Simulation summary

HgSb2SeSCl2 in Cm, +2% biaxial strain in the (100) plane by DFT (LDA) (remark: doubtful: it relaxed to a cell whose proportions differ from the given one's by over 8%) -> volume 25.8 Å³/atom
FeCoSn4 in I422 by MVS -> density of states within about 0.2 eV of the Fermi level 0.598 states/eV per atom, spin polarisation near the Fermi level -47.03 %, largest spin moment on one atom 2.309 μB
Y5N in R-3m by SevenNet-l3i5 (machine-learned potential) -> bulk modulus 53 GPa
Rh5Hf in Cmmm, -1% biaxial strain in the (001) plane by PET-OMAD-S (machine-learned potential) -> energy relative to the unstrained cell 3.346 meV/atom, mean in-plane stress, positive in tension -3.784 GPa
Mn2PbHgTe4 in C2/m by PBEsol+DMFT -> largest lasting moment of a d shell in the paramagnet 4.187 μB, largest instantaneous moment of a d shell 4.254 μB
Pb2GaAu2 in Cmc2_1 by rev-vdW-DF2 -> theoretical band gap 0.00 eV
FeIrPdMn in I-4m2 by PBEsol+DMFT -> largest lasting moment of a d shell in the paramagnet 3.379 μB, largest instantaneous moment of a d shell 3.596 μB
Al6GaNP6 in Cm by DFT-PBEsol -> hole mass (harmonic mean over directions) 0.438 m_e